DFT results

Crystal, Symmetry, Case, Functional, Remark, Result
GeSi5N8, I-4, uniaxially strained by -2% along [110], DFT (PBEsol), -, strain energy E_s 4.459 meV atom⁻¹; σ_uniaxial (tensile > 0) -7.066 GPa
In4GaAl2P7, R3m, 2 GPa, PET-OMAD-S (machine-learned potential), -, mean atomic volume 22.6 A^3/atom
AuPdGa2, Fm-3m, -, DFT (PBE), without LO-TO splitting, highest Γ-point phonon frequency 136 cm-1
SiGe3, P-4m2, +2.4% (001) biaxial strain, DFT (PBEsol), -, lowest q = 0 optical phonon frequency ν_opt (minus sign if imaginary) 83.01 cm-1